First-principles data

We ran PBEsol (partly with r2SCAN force constants) + T-matrix and Boltzmann transport on a Ca dopant on a Si site (Ca_Si) in 4H-SiC (orientation-averaged, quasicubic silicon position in the 4H lattice, net charge +1, 3 unpaired e⁻, free-carrier scattering not included) (remark: the same calculation in r2SCAN missed its lab check on dopants that give free carriers; the defect's scattering is probably a little low; leaves out scattering by the defect's spin or reorientation; rough, as it's largely extrapolated to long waves; from a small supercell, whose images affect the defect strongly) and found that its κ_lat(300 K) at a defect concentration of 1×10²¹ cm⁻³ is 49.6 W/m·K.